Simulation summary

We ran r2SCAN on beta-cobalt orthosilicate and found that its net spin moment is 0.00 μ_B/atom.
We ran r2SCAN on Mg3NiGa3 intermetallic (P-62m) and found that its net spin moment is 0.00 μ_B/atom.
We ran r2SCAN+U on the zinc iron vanadium oxide ZnFe2V3O11 (P-1) and found that its net spin moment is 0.00 μ_B/atom.
When VIr2Al8 intermetallic (C2/m) is calculated with r2SCAN, the net spin moment is 0.00 μ_B/atom.
When MgBe15Te8S8 (C2) is calculated with r2SCANh, the net spin moment is 0.00 μ_B/atom.
We ran r2SCAN on BaPb3Bi intermetallic (R3m) and found that its net spin moment is 0.00 μ_B/atom.
We ran r2SCAN on the praseodymium platinum silicide PrPt2Si (Pnma) (remark: 4f moments left out) and found that its net spin moment is 0.00 μ_B/atom.
When the manganese rhenium fluoride MnReF6 (R-3) is calculated with r2SCAN+rVV10, the net spin moment is 0.25 μ_B/atom.